Calculated properties

Crystal & System & Functional & Remark & Result \\
\hline
T-phase (P42/nmc) Hf$_{0.5}$Zr$_{0.5}$O$_2$ (110) film with 6 layers of metal ions and vacuum on both sides & hkl relative to a 3.6 Å × 3.6 Å × 5.2 Å cell, alternating Hf and Zr cation planes, each surface covered with 4 H$_2$O per 26 Å² cell & r²SCAN+rVV10 & not checked against measurements & interlayer relaxation between cation layers 1 and 2 relative to the bulk (numbered from the surface, averaged over both faces) 0.1 %; interlayer relaxation between cation layers 2 and 3 relative to the bulk (numbered from the surface, averaged over both faces) -0.3 %; interlayer relaxation between cation layers 3 and 4 relative to the bulk (numbered from the surface, averaged over both faces) 0.1 % \\
monoclinic ZrO$_2$(-111) with a bridging hydroxyl coverage of 4.5 OH/nm² & reaction O-H* + Hf(NEtMe)4 → O-Hf(NEtMe)3* + HNEtMe (first ligand exchange), periodic surface cell, 1.33 nm² & rev-vdW-DF2//r²SCAN+rVV10 & r2SCAN+rVV10 missed its lab check on barriers & overall energy barrier including desorption (largest rise from any state to a later one) 0.38 eV \\
bare RuAl(110) & N atom (bonded to 2 N, and to Ru of the surface) of intact adsorbed benzotriazole, coverage 1.00 per nm² & RPBE ΔSCF on r²SCAN+rVV10 geometries & its lab check passed, but had no case like this & nitrogen 1s electron binding energy below the Fermi level after calibration against a single experimental peak 399.57 eV \\
amorphous Ga2O3 & Ga atom (bonded to 5 O at 1.87 to 2.17 Å), defect-free, quenched sample 4 & LAK on r²SCAN geometries & such values missed their lab check; a learned potential made the glass & C_Q (e²qQ/h) of ⁷¹Ga -20.0 MHz \\
the aqueous cleavage of the Ga-P bond of Ga(OH)2(H2O)-PH2 (a cluster model of GaP) by acid hydrolysis with H3O⁺ & 4 further explicit waters, etchant at 1 mol/L, hydrolysis & PBE0-D3(BJ)/SMD//B3LYP-D4 & this method missed its lab check; in ωB97M-V/SMD it lies below a neighboring minimum, so is no barrier from that side; includes the metal's uptake of water; the metal may hold too few waters & ΔG$_{TS2}$ relative to the free reactants (Ga-P breaking, T = 25 °C) -3.0 kJ mol⁻¹ \\
N(O) substitutional point defect at the 180° domain wall with (010) wall plane in FE orthorhombic Pca2_1 HfO$_2$ & tetragonal order parameter of equal sign on both sides, polar layers in registry, charge q = -1, defect at (0.25, 0.25, 0.25) referred to the nonpolar parent cell, O site (CN 4), 53 Å² of wall per defect & HSE06 on r²SCAN+rVV10 geometries & not checked against measurements; uncorrected for its images' field, which can attract the wall & binding energy of the defect to the domain wall, positive for attraction 0.004 eV; abs(E$_{domain}$ 1 − E$_{domain}$ 2) of the defect 0.002 eV \\
a-Si$_3$N$_4$ with an areal density of 4.3 per nm² for NH$_2$ and 4.3 per nm² for NH & reaction Ru(tmm)(CO)3 → Ru(tmm)(CO)2* + CO (Ru(tmm)(CO)3 = tricarbonyl(trimethylenemethane)ruthenium) at a full inhibitor layer of acetylacetone (enol) (bound by Hacac + NH2* → C5H7O2* + NH3; 3.4 per nm²), 1.16 nm² periodic slab, gas held at 10 Pa & transition-state theory on optB88-vdW//r²SCAN+rVV10 & not checked against measurements; from a constrained structure, not a true saddle; its edge-sharing tetrahedra may be unusually reactive; one patch of a glass that a learned potential made; the slab has a lower form; with estimated vibrations & log10 of the forward rate constant from the adsorbed state (s⁻¹) at 250 °C -47.9 \\
wurtzite AlN doped with 8.33% Sc on the cation sites & (0001) film, in-plane biaxial strain +1%, a single quasi-random Al$_{44}$Sc$_4$N$_{48}$ configuration & PBEsol & not checked against measurements & a lattice parameter 3.182 Å; lattice constant c 4.953 Å \\
an adlayer of atomic O on Si-terminated Mo5Si3(110) & 1.01 nm² cell & harmonic free energies on rev-vdW-DF2 & not checked against measurements; rough, and ignores reactions; a lower bound, as no denser layer was counted & equilibrium surface density of the adlayer, 200 °C, 10 Pa O$_2$ 23.9 per nm²; equilibrium surface density of the adlayer, 300 °C, 10 Pa O$_2$ 23.9 per nm²; equilibrium surface density of the adlayer, 400 °C, 10 Pa O$_2$ 23.9 per nm² \\
CH$_2$N(CH$_2$)CHC(CH$_2$)O* dissociation into CH$_2$NCHC(CH$_2$)O* and CH$_2$* on Cu(111) & - & r²SCAN+rVV10//rev-vdW-DF2 & the same calculation in rev-vdW-DF2 missed its lab check & forward barrier E$_a$,fwd, referenced to the adsorbed reactant 1.33 eV \\
V_O–H complex near the a-Al$_2$O$_3$/bixbyite In$_2$O$_3$(001) interface & in bixbyite In$_2$O$_3$, 4.7 Å from interface 1 & HSE06 & one site in one model; not checked against measurements & binding energy E$_b$ referenced to an isolated H atom, positive for a bound state, with the defect charge unchanged at +1 2.88 eV; H removal energy referenced to the free atom at E$_F$ = E$_v$ + E$_g$ of bixbyite In$_2$O$_3$ (positive if bound) 2.88 eV \\
H-covered Si(111) at 15.6 H atoms/nm², starting from the clean (2×2) reconstruction with adatoms and rest atoms & 1.53 nm^2 surface supercell & r²SCAN+rVV10 & a rebuilt layer, which a real surface needn't reach & initial mean Bader charge on lifted surface Si with 3 bonds to added H 0.05 e; average Bader charge after modification on lifted surface Si bonded to 3 added H 2.06 e; mean length before the modification step of the back bonds to silicon that remain intact, at a lifted surface silicon atom bonded to 3 of the added hydrogen atoms 2.354 Å; ⟨d_Si–Si⟩ of intact back bonds on the modified surface (lifted surface Si bearing 3 added H) 2.347 Å \\